{"compound": "Zr", "space_group": "P63/mmc, no. 194", "system": "Pd hopping between interstitial positions", "method": "r2SCAN", "remark": "not checked against measurements; activation energies built on it missed their lab check", "migration energy for three-dimensional diffusion [eV]": 0.19}
{"compound": "bare Rh(111)", "system": "C atom (bonded to H and 2 C, and to Rh of the surface; one of 4 alike) of intact adsorbed CpH, coverage 1.01 per nm²", "method": "r2SCAN on r2SCAN+rVV10 geometries", "initial-state Bader charge of C (no core hole) [e]": -0.10, "final-state Bader charge of C, including the core-hole charge [e]": -1.12, "increase in the adsorbate's Bader electron population with the core hole (an overestimate of the charge transfer)": 0.87, "initial-state C 1s CLS range over like atoms (max − min) [eV]": 0.60}
{"compound": "hydroxylated (-111) surface of monoclinic HfO2 (2.3 terminal OH/nm², 2.3 bridging OH/nm², 2.3 H2O/nm²)", "system": "C atom (bonded to H and 2 C, and to Hf of the surface) of intact adsorbed hexafluoroacetylacetone (enol), at a coverage of 0.76/nm²", "method": "HSE06 ΔSCF on r2SCAN+rVV10 geometries", "remark": "not checked against measurements; at best metastable, as a reacted form is lower; a bond of the surface opens", "ΔEB(C 1s) relative to C bound to H and 2 C in gaseous H(hfac) [eV]": -2.72}
{"compound": "a-Ga2O3", "system": "Ga atom (bonded to 4 O at 1.82 to 1.89 Å) (the 4th highest in coupling of 4 such), non-defective cell, melt-quench realization 8", "method": "r2SCAN", "remark": "such values missed their lab check; a learned potential made the glass", "NQCC C_Q for Ga-71 [MHz]": -22.4, "EFG tensor asymmetry": 0.65}